* V_O in amorphous In-Ga-O (In:Ga = 1:2 at. ratio), E_F at CBM, ½O2 as reference state, 180-atom structure no. 4: DD-PBE0 (remark: a learned potential made the glass; not checked against measurements; corrected for the glass's own relaxation) sum of the lowest formation energy and the long-range migration barrier, charge +2 4.73 eV
* interstitial H in amorphous InGaZnO4 (cooled at 3 K/ps), mean over samples, Fermi level at the conduction band minimum, against ½H2: HSE06 (remark: a learned potential made the glass; the activation energy is too high, to judge by measurements) sum of the lowest formation energy and the long-range migration barrier, charge +1 0.36 eV